First-principles data

We ran r2SCAN on r2SCAN+rVV10 geometries on an O atom (in CH4AlO; bonded to H and Al; accepting an H bond from O) of the adsorbed product of the step O-AlMe2* + H2O → O-AlMe(OH)* + CH4 (earlier: AlMe3 monomer binds at O-H and loses Me as CH4) on α-cristobalite SiO2(101) with 4.9 single silanols per nm² (coverage 0.61 per nm²) (remark: the product may have lower forms) and found that its Bader charge on O in the ground state is -1.45 e, its q_Bader(O) with the core hole (hole charge included) is -0.82 e and its adsorbate's uptake of Bader electrons in response to core ionisation (overstates the charge transfer) is 0.12.